Within PET-OMAD-S (machine-learned potential), B11 ZrAg (No. 129) is found to have a lowest optical-branch frequency at the BZ center (negative for an imaginary mode) of 127.6 cm^-1.

Within DFT-HSE06, Co3InPbS2 (R-3m) (remark: doubtful: the step to a band edge, which was taken from another method's bands, may not hold here) is found to have a theoretical smallest direct gap of 0.738 eV.

titanium orthosilicate (No. 216) (started as I-4) was studied in PBE+U, where its ΔE (vs. F-43m phase) equals 0.00 meV atom⁻¹.

InNbO4 (Cmmm) (-1% biaxial strain in the (001) plane) was studied in MS2, where its theoretical bandgap equals 2.49 eV.

Within DFT-PBEsol, CoNi2RhAl4 (No. 123) is found to have a magnetic moment per atom of 0.06 μ_B/atom.

Within rVV10, SbBN2 (Cm) (on the lattice of AlBN2) (remark: doubtful) is found to have a N(E) within ~0.4 eV of EF of 0.111 states/eV per atom.

TiNbNO3 (No. 4) was studied in DFT-PBEsol (remark: doubtful), where its conduction-band effective mass equals 1.63 m_e.

Within DFT-PBE, Ag5CuSn2 (No. 6) (+0.8% biaxial strain in the (001) plane) is found to have a N(E) within ~0.2 eV of EF of 0.282 states/eV per atom.